DFT results

1. BiN2F5 (Immm), ε_biax = -1.5% in the (100) plane: HSE06+D3 calculated band gap 4.46 eV
2. Mg2LiAlTe4 (I-42m): PBEsol calculated band gap 2.43 eV
3. BaTiSe3 (P4mm): r²SCAN density of states within about 0.2 eV of the Fermi energy 0.136 states/eV per atom
4. Ge2Bi2Te5 (P1), ordered P1 structure with 56% unlike-atom pairs: r²SCAN energy relative to the Cm ordering 0.908 meV atom⁻¹